DFT results

| formula | symmetry | method | density [g/cm³] | energy above competing phases [meV/atom] | cohesive energy [eV/atom] | experimental value |
|---|---|---|---|---|---|---|
| zinc-blende BeS | F-43m | r2SCAN+rVV10 | 2.37 | -1241 | 4.71 | density 2.36 g/cm³ (cubic, 298 K), cohesive energy 824 kJ/mol (heats of formation) |
| Na2Hf(OH)6 | R-3 | r2SCAN+rVV10 | 3.84 | 11 | 4.47 | - |